DFT results

O on the P site complexed with O on the P site (O_P–O_P) in GaP (charge +2) was studied in DFT (r2SCAN), where its Bader charge of Ga (one atom 1.2 Å from the defect's centre) equals 1.23 e, its Bader charge of Ga (mean over 4 atoms 2.7 Å from the defect's centre) equals 1.00 e, its Bader charge of P (mean over 2 atoms 3.1 Å from the defect's centre) equals -0.80 e, its Bader charge of P (mean over 2 atoms 3.4 Å from the defect's centre) equals -0.80 e, its Bader charge of P (mean over 3 atoms 4.2 Å from the defect's centre) equals -0.80 e and its Bader charge of Ga (mean over 2 atoms 4.6 Å from the defect's centre) equals 0.78 e.
Within r2SCAN on r2SCAN+rVV10 geometries, a surface Ga atom (bonded to 5 O, and to F of the adsorbate; 1.9 Å below the adsorbate-free surface's top heavy atom; Ga-O 1.88 to 2.07 Å, Ga-adsorbate F 2.14 Å) beside intact adsorbed MoF6 on hydroxylated β-Ga2O3(010), with 5.8 terminal OH and 5.8 bridging OH per nm² (coverage 0.73 per nm²) (remark: at best metastable, as a reacted form is lower; a bond of the surface opens) is found to have a Bader charge of Ga (ground state) of 2.00 e and a Bader charge of Ga (with the core hole, counting its charge) of 2.43 e.
Ag in an interstitial position (Ag_i) in GaAs (charge +1) was studied in DFT (r2SCAN), where its Bader charge of Ga (mean over 4 atoms 2.6 Å from the defect's centre) equals 0.63 e, its Bader charge of As (mean over 6 atoms 2.9 Å from the defect's centre) equals -0.67 e and its Bader charge of Ga (mean over 5 atoms 4.7 Å from the defect's centre) equals 0.67 e.